DFT results

With DFT-r2SCAN, we obtain for monoclinic NaGe2BO6 in C2/c, No. 15 a formation energy per atom of -2.04 eV per atom.